DFT results

## AgAuPd₂Zn [No. 63]
LDA results
remark: doubtful: it includes the strain energy of another functional's geometry
mixing enthalpy with respect to I4/mmm Pd₂Au₂Zn and I4/mmm Pd₂Ag₂Zn: -17.55 meV per atom